clean (10-10)-oriented InN surface, neutral Ga atom on In's site, 1.61 nm² cell / r2SCAN+rVV10 / mean length of the Ga atom's bonds to the host (in the top atomic layer): 1.89 Å / mean length of the Ga atom's bonds to the host (in the second atomic layer): 1.96 Å / mean length of the Ga atom's bonds to the host (in the third atomic layer): 1.98 Å / mean length of the Ga atom's bonds to the host (in the fourth atomic layer): 1.98 Å / mean length of the Ga atom's bonds to the host (in the sixth atomic layer): 1.98 Å
chlorine-terminated Si(110) surface, neutral Ga atom on Si's site, 1.25 nm² cell / r2SCAN+rVV10 (remark: includes the strain of a crowded layer) / mean length of the Ga atom's bonds to the host (in the top atomic layer): 2.42 Å / mean length of the Ga atom's bonds to the host (in the second atomic layer): 2.38 Å / mean length of the Ga atom's bonds to the host (in the third atomic layer): 2.39 Å / mean length of the Ga atom's bonds to the host (in the fourth atomic layer): 2.38 Å / mean length of the Ga atom's bonds to the host (in the sixth atomic layer): 2.38 Å / mean length of the Ga atom's bonds to the host (in the top atomic layer, without that site's Cl): 2.33 Å
hydrogen-terminated 4H-SiC(000-1) surface, neutral Ga atom on Si's site, 0.98 nm² cell / r2SCAN+rVV10 (remark: a state is metallic, and so sensitive to the k-mesh) / mean length of the Ga atom's bonds to the host (in the second atomic layer): 2.00 Å / mean length of the Ga atom's bonds to the host (in the fourth atomic layer): 2.00 Å / mean length of the Ga atom's bonds to the host (in the sixth atomic layer): 2.00 Å